- NiSbO(PO4)2 (space group Pnma): r2SCAN+U total magnetic moment per atom 0.0 μB/atom
- orthorhombic K₃Ag₂O₄ (space group Cmcm, #63): r²SCAN total magnetic moment per atom 0.0 μB/atom